DFT results

- bare, unpassivated (10-10) GaN, Cl atom (bonded to Cl) of intact adsorbed Cl2, coverage 1.01 per nm²: HSE06 ΔSCF on r²SCAN+rVV10 geometries (remark: its lab check passed, but had no case like this; at best metastable, as a reacted form is lower; less sure, as electrons probably drifted into a level that the hole pulls down) core-level Cl 2p3/2 binding energy (from the vacuum level of the adsorbate-free surface, calibrated to one measured line) 202.52 eV
- β-Si₃N₄ (0001) facet functionalized with NH₂ at 6.0/nm² and NH at 6.0/nm², Cl atom (in Cl3H3N2W; bonded to W; one of 3 alike) of the adsorbed product of the step N-WCl4* + N2H4 → N-WCl3(NHNH2)* + HCl (earlier: WCl5 binds at N-H and loses Cl as HCl), coverage 0.67 per nm²: HSE06 ΔSCF on r²SCAN+rVV10 geometries (remark: its lab check passed, but had no case like this; the product may have lower forms) core-level Cl 2p3/2 binding energy (from the vacuum level of the adsorbate-free surface, calibrated to one measured line) 202.14 eV
- bare (-111) surface of monoclinic ZrO₂, Cl atom (in Cl2Si; bonded to Si; one of 2 alike) of the adsorbed product of the step SiCl3* → SiCl2* + Cl* (earlier: Si2Cl6 dissociates at its bond to SiCl3; SiCl3 = trichlorosilyl), coverage 0.75 per nm²: r²SCAN ΔSCF on r²SCAN+rVV10 geometries (remark: its lab check passed, but had no case like this; the product may have lower forms) core-level Cl 2p3/2 binding energy (from the vacuum level of the adsorbate-free surface, calibrated to one measured line) 204.42 eV
- monoclinic HfO₂(001) after fluorination, with 7.6 F atoms/nm² in bridge sites, Cl atom (in Cl3Si; bonded to Si; one of 2 alike) of reacted SiCl4 (split into Cl3Si (on Hf and O) and Cl (on Hf)), coverage 0.95 per nm²: PBEsol ΔSCF on r²SCAN+rVV10 geometries (remark: its lab check passed, but had no case like this; one of several forms of this termination; the surface is metastable, as it has a lower form; other products may be lower) core-level Cl 2p3/2 binding energy (from the vacuum level of the adsorbate-free surface, calibrated to one measured line) 205.57 eV
- bare cubic TaN(100), distorted, Cl atom (in ClSi; bonded to Si, and to Ta of the surface) of reacted SiCl2 (split into ClSi (on N and Ta) and Cl (on Ta)), coverage 0.65 per nm²: r²SCAN ΔSCF on r²SCAN+rVV10 geometries (remark: its lab check passed, but had no case like this; the thin slab distorts; the surface is metastable, as it has a lower form; includes a rearrangement of the slab; the slab is probably too thin, so it may be 0.4 eV off; other products may be lower) core-level Cl 2p3/2 binding energy (from the Fermi level, calibrated to one measured line) 199.51 eV
- (0001)-oriented α-Al₂O₃ with its surface hydroxylated to 15.3 bridging OH per nm², Cl atom (in Cl4Si2; bonded to Si; accepting an H bond from O; one of 3 alike) of the adsorbed product of the step O-H* + O-Si(SiCl3)Cl2* → (O)2Si(SiCl3)Cl* + HCl (earlier: Si2Cl6 binds at O-H and loses Cl as HCl; SiCl3 = trichlorosilyl), coverage 0.73 per nm²: PBEsol ΔSCF on r²SCAN+rVV10 geometries (remark: its lab check passed, but had no case like this; the product may have lower forms) core-level Cl 2p3/2 binding energy (from the vacuum level of the adsorbate-free surface, calibrated to one measured line) 204.34 eV
- bare Cu(111) surface, Cl atom (bonded to 3 Cu of the surface) of the adsorbed product of the step WCl5 → WCl4* + Cl*, coverage 1.14 per nm²: PBEsol ΔSCF on r²SCAN+rVV10 geometries (remark: its lab check passed, but had no case like this; may be in another magnetic state; the product may have lower forms) core-level Cl 2p3/2 binding energy (from the Fermi level, calibrated to one measured line) 198.29 eV
- bare W(110) surface, Cl atom (in ClTi; bonded to Ti, and to W of the surface) of the adsorbed product of the step TiCl2* → TiCl* + Cl* (earlier: TiCl4 dissociates at its bond to Cl, then the fragment gives Cl to the face), coverage 0.88 per nm²: PBEsol ΔSCF on r²SCAN+rVV10 geometries (remark: its lab check passed, but had no case like this; the product may have lower forms) core-level Cl 2p3/2 binding energy (from the Fermi level, calibrated to one measured line) 199.01 eV
- OH-terminated bixbyite In₂O₃(111) with a bridging OH density of 3.4 nm⁻², Cl atom (in AlCl2; bonded to Al; accepting an H bond from O) of the adsorbed product of the step O-H* + AlCl3 → O-AlCl2* + HCl, coverage 0.56 per nm²: PBEsol ΔSCF on r²SCAN+rVV10 geometries (remark: its lab check passed, but had no case like this; the product may have lower forms) core-level Cl 2p3/2 binding energy (from the vacuum level of the adsorbate-free surface, calibrated to one measured line) 203.67 eV
- hydroxylated (0001) surface of wurtzite ZnO with 5.6 bridging OH groups per nm², Cl atom (bonded to Zn of the surface) of reacted SiH2Cl2 (split into ClH2Si (on O) and Cl (on Zn)), coverage 0.92 per nm²: HSE06 ΔSCF on r²SCAN+rVV10 geometries (remark: its lab check passed, but had no case like this; the slab has an unscreened polarization field; the slab's own field lowers the top's lines by roughly 0.2 eV against the substrate's; other products may be lower) core-level Cl 2p3/2 binding energy (from the vacuum level of the adsorbate-free surface, calibrated to one measured line) 201.46 eV
- Si(100)-(2×1), with one Cl on each dimer atom, surface Cl atom (bonded to Ti of the adsorbate; 0.8 Å below the adsorbate-free surface's top heavy atom) beside reacted Ti(OMe)4 (turned into C4H12ClO4Ti (with Cl from the slab, on Si)), coverage 0.85 per nm²: PBEsol ΔSCF on r²SCAN+rVV10 geometries (remark: its lab check passed, but had no case like this; other products may be lower) core-level Cl 2p3/2 binding energy (from the vacuum level of the adsorbate-free surface, calibrated to one measured line) 203.53 eV